We ran r2SCAN meta-GGA on amorphous Ni42Cu30Au10P18 (remark: a learned potential made the glass) and found that its gravimetric density is 9.463 g/cm³, its mean coordination number ⟨r⟩ is 11.4, its mean bond distance is 2.529 Å and its per-atom formation energy is -0.169 eV/atom. We ran r2SCAN meta-GGA on amorphous 54.5SiO2·25.4Al2O3·20.1SrO (remark: a learned potential made the glass) and found that its ΔE_form is -3.086 eV/atom. When amorphous (Al2O3)0.722(Ta2O5)0.13(ZrO2)0.148 is calculated with r2SCAN+rVV10 (remark: a learned potential made the glass), the gravimetric density is 4.432 g/cm³, the Young's modulus is 145 GPa, the mean coordination of the cations is 4.95, the mean bond distance is 1.870 Å and the per-atom formation energy is -3.22 eV/atom. We ran r2SCAN meta-GGA on amorphous Si52La38Ca10 oxide (remark: a learned potential made the glass) and found that its εs is 12.8. We ran r2SCAN meta-GGA on amorphous 72.6SiO2·19.1K2O·8.3B2O3 (remark: a learned potential made the glass) and found that its εs is 5.49. We ran r2SCAN meta-GGA on amorphous La50Si43Ta7 oxide (remark: a learned potential made the glass) and found that its ΔE_form is -3.362 eV/atom. We ran r2SCAN with HSE06's shift on amorphous P5Te13Se82 (remark: a learned potential made the glass) and found that its refractive index n at λ = 1550 nm is 2.975. When amorphous 66.7SiO2·16.7Al2O3·16.7Y2O3 is calculated with r2SCAN meta-GGA (remark: a learned potential made the glass), the εs is 8.17. We ran r2SCAN meta-GGA on amorphous Fe72B20C8 (remark: a learned potential made the glass) and found that its gravimetric density is 7.187 g/cm³, its mean coordination number ⟨r⟩ is 11.7, its mean bond distance is 2.421 Å and its per-atom formation energy is 0.0760 eV/atom. When amorphous Ti58Bi33Zr9 oxide is calculated with r2SCAN with HSE06's shift (remark: a learned potential made the glass), the calculated optical band gap Eg from the Tauc plot is 3.67 eV and the refractive index n at λ = 633 nm is 2.442. We ran r2SCAN+rVV10 on amorphous Zn56Ge30Al14 oxide (remark: a learned potential made the glass) and found that its gravimetric density is 4.790 g/cm³, its Young's modulus is 86.9 GPa, its mean coordination of the cations is 4.31, its mean bond distance is 1.898 Å and its per-atom formation energy is -1.89 eV/atom. When amorphous 66.7SiO2·20K2O·7.3P2O5·6Na2O is calculated with r2SCAN with HSE06's shift (remark: a learned potential made the glass), the calculated optical band gap Eg from the Tauc plot is 6.03 eV and the refractive index n at λ = 633 nm is 1.488. When amorphous Co53Fe24Y18Si5 is calculated with r2SCAN meta-GGA (remark: a learned potential made the glass), the gravimetric density is 7.000 g/cm³, the mean coordination number ⟨r⟩ is 12.0, the mean bond distance is 2.724 Å and the per-atom formation energy is -0.0223 eV/atom. We ran r2SCAN with HSE06's shift on amorphous Ge31Si19S31Te19 (remark: a learned potential made the glass; this method failed a lab check: Tauc gap, between like materials) and found that its calculated optical band gap Eg from the Tauc plot is 0.970 eV. We ran r2SCAN with HSE06's shift on amorphous 57.5SiO2·14.9La2O3·18.4ZrO2·9.2TiO2 (remark: a learned potential made the glass) and found that its calculated optical band gap Eg from the Tauc plot is 5.14 eV and its refractive index n at λ = 633 nm is 1.821. We ran r2SCAN+rVV10 on amorphous Si0.76Al0.24O1.742N0.092 (remark: a learned potential made the glass) and found that its gravimetric density is 2.379 g/cm³, its Young's modulus is 84.0 GPa, its mean coordination of the cations is 4.03, its mean bond distance is 1.662 Å and its per-atom formation energy is -2.88 eV/atom. When amorphous As27Sb20Se53 is calculated with r2SCAN meta-GGA (remark: a learned potential made the glass), the εs is 18.0. We ran r2SCAN+rVV10 on amorphous (TiO2)0.889(Nb2O5)0.111 (remark: a learned potential made the glass) and found that its gravimetric density is 4.109 g/cm³, its Young's modulus is 111 GPa, its mean coordination of the cations is 5.65, its mean bond distance is 1.951 Å and its per-atom formation energy is -3.19 eV/atom. When amorphous Ge32Te50Se13S5 is calculated with r2SCAN with HSE06's shift (remark: a learned potential made the glass; this method failed a lab check: Tauc gap, between like materials), the calculated optical band gap Eg from the Tauc plot is 0.683 eV. When amorphous 65SiO2·25La2O3·10ZrO2 is calculated with r2SCAN+rVV10 (remark: a learned potential made the glass), the gravimetric density is 4.465 g/cm³, the Young's modulus is 74.7 GPa, the mean coordination of the cations is 5.50, the mean bond distance is 2.147 Å and the per-atom formation energy is -3.38 eV/atom. We ran r2SCAN with HSE06's shift on amorphous Ge25Se75 (at.%) (remark: a learned potential made the glass) and found that its refractive index n at λ = 1550 nm is 2.491. When amorphous Ge14Sb28Se58 is calculated with r2SCAN with HSE06's shift (remark: a learned potential made the glass; this method failed a lab check: Tauc gap, between like materials), the calculated optical band gap Eg from the Tauc plot is 1.38 eV. We ran r2SCAN+rVV10 on amorphous As40Te10Se50 (at.%) (remark: a learned potential made the glass) and found that its gravimetric density is 4.614 g/cm³, its Young's modulus is 16.5 GPa, its mean coordination number ⟨r⟩ is 2.41, its mean bond distance is 2.466 Å and its per-atom formation energy is -0.00870 eV/atom. We ran r2SCAN with HSE06's shift on amorphous Ge26Se41S33 (remark: a learned potential made the glass; this method failed a lab check: Tauc gap, between like materials) and found that its calculated optical band gap Eg from the Tauc plot is 1.92 eV.